NaLuS2(0001) (R-3m)/K2Se3(110) (Cmc2_1)
functional: r2SCAN+rVV10
work of separation: 0.56 J/m²
shortest distance across: 2.80 Å
interface dipole: -1.19 eV

Fm-3m HfO2(110) on F-43m BeTe(110)
functional: r2SCAN+rVV10
work of separation: 0.84 J/m²
shortest distance across: 1.47 Å
interface dipole: -0.66 eV

Ru7B3(0001) (P6_3mc)/BN(0001) (P6_3/mmc)
functional: r2SCAN+rVV10
remark: this method failed a lab check: work of separation
work of separation: 1.02 J/m²

Fd-3m LaMg2(100) on P212121 BaGeO3(001)
functional: r2SCAN+rVV10
remark: this method failed a lab check: work of separation
work of separation: 0.90 J/m²

Pd(100) (Fm-3m)/AcCl3(10-11) (P6_3/m)
functional: r2SCAN+rVV10
remark: this method failed a lab check: work of separation
work of separation: 0.80 J/m²

Sn(100) deposited on Ga2O3(01−12) (corundum type)
functional: r2SCAN+rVV10
remark: this method failed a lab check: a work of adhesion's change between two substrates
work of separation: 0.93 J/m²
work of adhesion (at most twice the metal's surface energy): 0.93 J/m²
contact angle: 56 degrees

TbTe(100) (Fm-3m)/Ga2AsP(100) (P-4m2) [zincblende (110)]
functional: r2SCAN+rVV10
remark: this method failed a lab check: work of separation
work of separation: 0.91 J/m²

ZrB2(10-11) (P6/mmm)/ZnSe2(110) (Pa-3)
functional: r2SCAN+rVV10
remark: this method failed a lab check: work of separation
work of separation: 2.09 J/m²

TiN(100) (Fm-3m)/CuBSe2(110) (I-42d)
functional: r2SCAN+rVV10
remark: this method failed a lab check: work of separation
work of separation: 0.52 J/m²

Pb(111) deposited on rock salt-structured ZrN(110)
functional: r2SCAN+rVV10
work of separation: 1.80 J/m²
work of adhesion (at most twice the metal's surface energy): 0.93 J/m²
contact angle: 0 degrees
spacing: 2.55 Å

Bi(0001) on PdCoO2(01−12) (delafossite structure)
functional: r2SCAN+rVV10
remark: this method failed its lab check
work of separation: 0.82 J/m²
work of adhesion (at most twice the metal's surface energy): 0.62 J/m²
contact angle: 0 degrees

Fm-3m Rh(111) on Pm-3m LaCd(111)
functional: r2SCAN+rVV10
work of separation: 3.66 J/m²
shortest distance across: 2.61 Å
contact potential: 2.66 eV